## Al₂GaIn₃Sb₆ (space group Pmm2, orthorhombic)
DFT (r2SCAN) results
longitudinal sound speed in the polycrystalline material: 4.062 km s⁻¹
transverse sound velocity vt of the polycrystalline aggregate: 2.296 km s⁻¹
elastic-constant Debye temperature TD: 239.2 K

## CaCsP (space group P4/nmm, tetragonal), biaxial ε∥ = +1%, (001) plane
SCAN0 results
calculated minimum vertical band gap: 3.425 eV

## Ag₂In (space group Cmcm, orthorhombic), biaxial ε∥ = -0.75%, (001) plane
hybrid DFT (HSE06) results
calculated E_gap: 0.00 eV

## CsLaO₈Te₂ (space group P3̄m1, trigonal)
MACE-MPA-0 (machine-learned potential) results
volume: 24.4 Å³ per atom